Calculated properties

HfTiSn₂S₈ (C2/m), V_S[0] (next to 2 Sn and 1 Ti), 24-atom simulation cell | PBE (remark: doubtful) | total spin magnetic moment of the cell: 0.346 μ_B | largest local magnetic moment (spin contribution): 0.101 μ_B
Hf₂GeSiO₈ (I4̄) | mBJ | calculated maximum bandgap in the neighbourhood of the Fermi energy: 6.180 eV | calculated energy gap between occupied and unoccupied states: 6.180 eV
TaVWSi6 (I4mm), (110) surface, 6.8 Å film | PBEsol | DOS near EF (about ±0.2 eV): 0.834 states/eV per atom
LiC6 (Cmmm) | r2SCAN | DOS near EF (about ±0.4 eV): 0.158 states/eV per atom
K2BrCl (P4/mmm) | PBEsol | lattice parameter a: 4.532 Å | unit cell dimension c: 6.409 Å
Mg₂HgSeTe₂ (I4̄m2), V_Mg[0], biaxial ε∥ = +2.4%, (001) plane in the ordered lattice's basis, cell size 30 atoms, μi at pure-element values | SevenNet-0 (machine-learned potential) | defect formation enthalpy ΔHf: 2.71 eV
Ga4AlSb5 (Imm2) | optB88-vdW | cell volume per atom: 30.5 Å3/atom
TiAu₂ (I4/mmm), vanadium dopant on a Ti site, 1 of 9 replaced | MACE-MPA-0 (machine-learned potential) | substitution energy: 1.33 eV
VMo₂GeSi₅(010) (Cm), 9.0 Å thick film | PBEsol | net spin moment: 0.05 μ_B/atom
MoSe₂ (P2₁/m) | LDA | cell volume per atom: 20.0 Å3/atom
rock-salt SrO(110), 9.1 Å thick film | HSE06 | calculated smallest valence-to-conduction band gap at the same k-point: 2.624 eV [measured: bulk SrO (NaCl structure, Fm-3m): smallest direct gap 5.79 eV (2 K, at X)]
Pb3BiSb5Te12, sheet | PBEsol | ionization potential (IP): 5.13 eV
Bi₂O₂Se(101) (I4/mmm), 11.2 Å thick film | revPBE | calculated smallest valence-to-conduction band gap at the same k-point: 1.549 eV
PbSi2Ge3 (P3m1), (11-20) surface, 8.3 Å film | PBE | average distance from each atom to its closest neighbor: 2.478 Å | distance between the top and bottom atomic planes of the slab: 7.694 Å | smallest interatomic separation: 2.386 Å
ZrCuSiAs(100) (P4/nmm), 7.3 Å thick film | r2SCAN | γ_surf: 1.72 J/m2
Sc2SnO5, (001) film, about 10 Å thick (on the ordered crystal's own axes) | PBEsol | lattice parameter a: 3.924 Å | lattice parameter b: 10.41 Å | average distance from each atom to its closest neighbor: 1.988 Å | geometric thickness (center to center of the outermost atoms): 8.459 Å
Ge₂PBr (Pmn2₁) | rSCAN (remark: doubtful: it includes the strain energy of another functional's geometry) | enthalpy of formation: -0.21 eV per atom
CuAlPBr (R3m), 2D sheet, 2-layer | rev-vdW-DF2 | average distance from each atom to its closest neighbor: 2.368 Å | geometric thickness (center to center of the outermost atoms): 10.65 Å | average interlayer spacing: 6.780 Å
NaPt₂Se₃ (P6₃mc), Na_Pt[0] (6-fold site), 24-atom host supercell, chemical potentials taken from the elemental phases | PBE (remark: doubtful: it includes the strain energy of another functional's geometry) | defect formation enthalpy ΔHf: 1.59 eV
Bi₂Sb₂SeSTe₄, 2D sheet | PBE | ionization potential (IP): 5.19 eV
Ir3CuCo2Al6 (P-3m1), (10-10) surface, 3.6 Å film | MACE-MPA-0 (machine-learned potential) | γ_surf: 2.11 J/m2
AuGaAl (I4̄m2), with +4.5% equibiaxial strain applied parallel to (001) | PBEsol | DOS near EF (about ±0.4 eV): 0.314 states/eV per atom
PdCd3 (Pm-3m) | PBE (remark: doubtful) | DOS near EF (about ±0.2 eV): 0.309 states/eV per atom
WSSe (P3m1), Cl_Se (site 1 of 4), 1 of 12 replaced | r2SCAN+rVV10+SOC (remark: doubtful: it includes the strain energy of another functional's geometry) | substitution energy: 1.06 eV